Calculated properties

1. the gas-phase dissociative electron attachment e⁻ + BF2(NH2) → BF(NH2)⁻ + F: r²SCAN-D4//ωB97X-D3(BJ) (remark: not checked against measurements) thermochemical threshold energy at 0 K 6.91 eV